Computed values

an N dangling bond (backed by three Ga) with added F near the interface of Al2O3 on GaN(0001), 1.2 Å into the GaN from interface 2, the N face, (000-1), of GaN against Al2O3
functional: HSE06
remark: one site in one model; the site was built around H, so may be tight; a lower structure may be missing; the passivant doesn't stay bonded at the defect; the defect moves or rebonds away from this site; its depth differs with its charge; not checked against measurements
energy gained by moving F from an interstitial site 5.1 Å into GaN to the bound site, EF at the gap centre of GaN: 2.73 eV
fluorine binding energy (> 0 if bound) relative to the interstitial 5.1 Å within GaN, EF at the CBM of GaN: 2.65 eV

V_N + F near the Al2SiO5/GaN(0001) interface, Al2SiO5/GaN interface 2, nitrogen-polar (000-1) orientation of the GaN, 0.8 Å into the GaN
functional: r2SCAN
remark: one site in one model; includes a wider rearrangement of the stack; not checked against measurements
EB for F relative to F_i 5.1 Å into GaN (EF at GaN VBM, EB > 0 bound): 6.50 eV
energy gained by moving F from an interstitial site 5.1 Å into GaN to the bound site, EF at the gap centre of GaN: 4.49 eV